amorphous Hf59Ta20Si11Al10 oxide was studied in r²SCAN (remark: a learned potential made the glass), where its dielectric constant κ (static) equals 16.6. Within r²SCAN, amorphous Ga45Al27Zn18Si10 oxide (remark: a learned potential made the glass) is found to have a dielectric constant κ (static) of 9.20. Within r²SCAN, a-Al-Zn-B-O (cation ratio Al:Zn:B = 39:38:23) (remark: a learned potential made the glass) is found to have a dielectric constant κ (static) of 8.56. a-Hf-Sr-Ta-O (cation ratio Hf:Sr:Ta = 58:31:11) was studied in r²SCAN (remark: a learned potential made the glass), where its dielectric constant κ (static) equals 16.8. a-Hf-Sc-Y-Zr-O (cation ratio Hf:Sc:Y:Zr = 49:22:18:11) was studied in r²SCAN (remark: a learned potential made the glass), where its dielectric constant κ (static) equals 21.0. Within r²SCAN, amorphous Si57Ca17B14Ti12 oxide (remark: a learned potential made the glass) is found to have a dielectric constant κ (static) of 6.70. Within r²SCAN, amorphous Hf/Ga/Si-doped In2O3 (14 cation % Hf, 5 cation % Ga and 5 cation % Si) (remark: a learned potential made the glass) is found to have a dielectric constant κ (static) of 16.5. Within r²SCAN, a-Al27.1Si10.6B4.7O35.2N22.5 (remark: a learned potential made the glass) is found to have a dielectric constant κ (static) of 7.66. Within r²SCAN, a-(Zr0.86Ti0.14)O2 (remark: a learned potential made the glass) is found to have a dielectric constant κ (static) of 23.1. a-Hf-Al-Ta-O (cation ratio Hf:Al:Ta = 50:37:13) was studied in r²SCAN (remark: a learned potential made the glass), where its dielectric constant κ (static) equals 15.8. Within r²SCAN, a-ITZO (Sn:In:Zn = 80:12:8) (remark: a learned potential made the glass) is found to have a dielectric constant κ (static) of 14.2. amorphous arsenic-tellurium-selenium (31 at.% As, 10 at.% Te and 59 at.% Se) was studied in r²SCAN (remark: a learned potential made the glass), where its dielectric constant κ (static) equals 12.3. Within r²SCAN, amorphous Si41Y24Al18La17 oxide (remark: a learned potential made the glass) is found to have a dielectric constant κ (static) of 11.3. Within r²SCAN, HfGeTeOx glass (Hf:Ge:Te = 90:5:5) (remark: a learned potential made the glass) is found to have a dielectric constant κ (static) of 18.6. Within r²SCAN, amorphous W-doped HfO2 (16 cation % W) (remark: a learned potential made the glass) is found to have a dielectric constant κ (static) of 16.5. a-Sn-Zn-Ga-O (cation ratio Sn:Zn:Ga = 58:28:14) was studied in r²SCAN (remark: a learned potential made the glass), where its dielectric constant κ (static) equals 13.1.